DFT results

## V9W4 in R-3m, No. 166
r²SCAN results
average Bader volume of V: 11.6 Å³
average Bader volume of W: 19.9 Å³